P atom on the C site of a C dangling bond backed by three Si, near the interface of Al2O3 on 4H-SiC(0001), 1.1 Å into the 4H-SiC from interface 2, the C face, (000-1), of 4H-SiC against Al2O3 by DFT (r2SCAN) (remark: one site in one model; shallow levels aren't counted) -> stable charge state q for all Fermi levels in the 4H-SiC gap 0.00 e
O vacancy near the interface of nitrided SiO2 on 4H-SiC(11-20), 2.6 Å into the amorphous SiO2 from interface 1, at a site bonded to 2 Si by DFT (r2SCAN) (remark: one site in one model; shallow levels aren't counted) -> stable charge state q for all Fermi levels in the 4H-SiC gap 0.00 e